ordered Si0.5Ge0.5 (space group Pmm2, orthorhombic)
functional: DFT-PBEsol
lowest optical phonon at the zone centre (negative if imaginary): 92.30 cm⁻¹
mean lattice thermal conductivity at 300 K: 52.79 W/(m K)
mean lattice thermal conductivity at 300 K with a single isotope of each element: 60.28 W/(m K)

AgAuS (space group P21/m, monoclinic), +1% biaxial strain in the (100) plane
functional: SevenNet-l3i5+D3(BJ) (machine-learned potential)
lowest optical phonon at the zone centre (negative if imaginary): 22.18 cm⁻¹

ε-tetramanganese nitride, at 6 GPa
functional: DFT-HSE06
lowest optical phonon at the zone centre (negative if imaginary): 203.7 cm⁻¹

barium aluminum tantalate (space group Fm-3m, cubic)
functional: DFT-HSE06
lowest optical phonon at the zone centre (negative if imaginary): 138.4 cm⁻¹

CoAu2AgIn (space group P3m1, trigonal)
functional: DFT-r2SCAN
lowest optical phonon at the zone centre (negative if imaginary): 56.44 cm⁻¹

Ag5Sn (space group P-62m), +2% biaxial strain in the (0001) plane, other dimensions held
functional: PET-OMat-S (machine-learned potential)
lowest optical phonon at the zone centre (negative if imaginary): 47.19 cm⁻¹

Al3SbS4Se2 (space group Cm, monoclinic)
functional: SevenNet-0 (machine-learned potential)
lowest optical phonon at the zone centre (negative if imaginary): 45.98 cm⁻¹

Ba4CaTe5 (space group R-3m)
functional: DFT-r2SCAN
lowest optical phonon at the zone centre (negative if imaginary): 35.21 cm⁻¹
mean lattice thermal conductivity at 300 K: 3.283 W/(m K)
lattice thermal conductivity across the c axis at 300 K: 3.279 W/(m K)
lattice thermal conductivity along the c axis at 300 K: 3.290 W/(m K)
mean lattice thermal conductivity at 300 K with a single isotope of each element: 3.341 W/(m K)

ordered Sr0.5Ca0.5Br2 (space group Cmmm, orthorhombic), on the lattice of SrCaCl4
functional: DFT-r2SCAN
lowest optical phonon at the zone centre (negative if imaginary): -49.27 cm⁻¹
mean electronic relative permittivity: 3.120
long-wavelength refractive index (mean over directions): 1.766

B4 magnesium selenide, +2.25% uniaxial strain along [1-100], other dimensions held
functional: DFT-r2SCAN
lowest optical phonon at the zone centre (negative if imaginary): 62.05 cm⁻¹

Cd3Hg2Te5 (space group I-4m2)
functional: DFT-PBEsol
lowest optical phonon at the zone centre (negative if imaginary): 20.76 cm⁻¹

Sr2Mn2OTe2F2 (space group I4/mmm, tetragonal), -0.5% uniaxial strain along [110]
functional: DFT-PBEsol
lowest optical phonon at the zone centre (negative if imaginary): 56.91 cm⁻¹

CaZn3O4 (space group P-4m2)
functional: rigid-ion Morse (force field)
lowest optical phonon at the zone centre (negative if imaginary): 71.67 cm⁻¹

TaCu2Ga3 (space group P4/mmm)
functional: DFT-PBEsol
lowest optical phonon at the zone centre (negative if imaginary): 44.35 cm⁻¹

CuBiS2 (space group R-3m, rhombohedral)
functional: r2SCAN+D4
lowest optical phonon at the zone centre (negative if imaginary): 47.76 cm⁻¹
mean electronic relative permittivity: 8.555
long-wavelength refractive index (mean over directions): 2.925

Z-phase TaCrN (space group P4/nmm, tetragonal), +1.5% biaxial strain in the (001) plane
functional: MACE-MPA-0 (machine-learned potential)
lowest optical phonon at the zone centre (negative if imaginary): 68.14 cm⁻¹